Simulation summary

Q: What does r2SCAN meta-GGA give for triclinic AsBiCdO5 (P-1, triclinic)?
A: The a-axis lattice constant is 5.491 Å, the lattice parameter b is 6.993 Å, the cell length c is 7.045 Å, the theoretical density is 6.778 g cm⁻³, the mean NN distance is 1.874 Å and the average nearest-neighbor distance around Bi (CN = 5) is 2.297 Å.

Q: What does r2SCAN meta-GGA give for Fe5Ni3 (R3m)?
A: The a-axis lattice constant is 2.530 Å and the cell length c is 49.64 Å.

Q: What does r2SCAN meta-GGA give for beryllium on a lattice site in cubic Cr (Im-3m, cubic) (on 1 of 32 sublattice sites)?
A: The a-axis lattice constant is 2.823 Å and the change in average atomic volume is -0.689 %.

Task: estimate the r2SCAN meta-GGA result for a substitutional titanium impurity at the vanadium site (site 4 of 7) in orthorhombic V15W (Cmmm, orthorhombic) (3.33% Ti doping).
Answer: a-axis lattice constant 6.010 Å, lattice parameter b 8.490 Å, cell length c 8.492 Å, ⟨d_NN⟩ (dopant site, 8-fold coordination) 2.651 Å and change in average atomic volume 0.872 %